DFT results

[DFT-r2SCAN] Mg2Pd4SnBi [R-3m]: states at Fermi level with spin-orbit coupling = 0.34 per eV per atom
[r2SCAN+rVV10] LaY2Te3 [P-3m1]: states at Fermi level with spin-orbit coupling = 0.58 per eV per atom
[DFT-r2SCAN] Sc5Sb2Te2 [No. 64]: states at Fermi level with spin-orbit coupling = 0.83 per eV per atom
[DFT-r2SCAN] V6W5Ru [No. 71]: states at Fermi level with spin-orbit coupling = 0.49 per eV per atom, cohesive energy with spin-orbit coupling = 6.14 eV/atom
[r2SCAN+rVV10] TiVTe4 [No. 12]: states at Fermi level with spin-orbit coupling = 0.45 per eV per atom
[r2SCAN+rVV10] Ag7Te3Se [No. 8]: states at Fermi level with spin-orbit coupling = 0.36 per eV per atom
[DFT-r2SCAN] Pd9PtAg2 [No. 123]: states at Fermi level with spin-orbit coupling = 1.25 per eV per atom
[r2SCAN+U] Ba3BiFe2O9 [No. 164]: states at Fermi level with spin-orbit coupling = 0.07 per eV per atom
[DFT-r2SCAN] AuCu3-type PuAl3: states at Fermi level with spin-orbit coupling = 0.97 per eV per atom
[DFT-r2SCAN] Y2CuAuAl6 [No. 99]: states at Fermi level with spin-orbit coupling = 0.24 per eV per atom
[DFT-r2SCAN] TiCoPt2 [No. 123]: states at Fermi level with spin-orbit coupling = 0.24 per eV per atom, cohesive energy with spin-orbit coupling = 5.64 eV/atom
[DFT-r2SCAN] Na3Ce2HfS6 [No. 12]: states at Fermi level with spin-orbit coupling = 0.45 per eV per atom